Simulation summary

Task: estimate the HSE06 result for Cu_i-Zn_Si in diamond cubic elemental silicon [Fd-3m] (charge +1, spin 1, about C3v symmetry, nucleus: Cu with 1 Zn at 2.34 Å and 6 Si at 2.55 to 2.58 Å, part of the defect, 2.58 Å from the atom with the most spin) (remark: transition-metal guests' couplings missed their lab check; the ground state is unsure; probably depends on the cell's size; much of the isotropic part may be the PAW potential's error; the orbital term is left out, and may be large).
Answer: ⁶³Cu HFC principal component of least magnitude -75.2 MHz, principal copper-63 hyperfine component of intermediate magnitude -86.7 MHz, largest-magnitude principal ⁶³Cu HFCC -86.7 MHz and ⁶³Cu Fermi contact term due to core polarisation -9.15 MHz

Task: estimate the LDA + Kubo-Greenwood on PBEsol geometries result for randomly distributed O interstitials in WSi2 (tungsten silicide) [I4/mmm] (c = 3.2/100 per lattice site, no phonons, direction-averaged) (remark: not checked against measurements; over 15% unsure, as the sampled cells differ; the extrapolation to zero broadening is over 20% unsure; the cells have too few levels near the Fermi level for a sure extrapolation; the host has few or slow carriers, so it may be off severalfold).
Answer: residual (zero-temperature) resistivity 121 μΩ cm and residual resistivity per unit defect concentration 38 μΩ cm per % of sites

Task: estimate the LAK on r2SCAN geometries result for an O atom (bonded to 1 In, 1 Ga and 1 Zn; 3.32 Å from the defect) at an O vacancy (charge 0; the missing O was bonded to 3 In and 1 Zn; nearest metals In at 1.9 Å, In at 2.2 Å, Zn at 2.3 Å, In at 2.3 Å and Zn at 3.2 Å) in amorphous 4:2:3 indium-gallium-zinc oxide (remark: such values missed their lab check; a learned potential made the glass; it may ionize in a larger cell).
Answer: electric quadrupole coupling constant C_Q of the O-17 nucleus 3.30 MHz

Task: estimate the ωB97M-V//r2SCAN+rVV10 result for the reaction GeH4(g) → GeH3* + H* (dissociative adsorption) at two neighbouring top atoms (bare Si and bare Si) on 4H-SiC(0001), otherwise H-terminated (surface supercell of 0.98 nm²) (remark: not checked against measurements; its electronic state is in doubt; other bonds change too).
Answer: ΔE_rxn from the separated reactants to the product -2.25 eV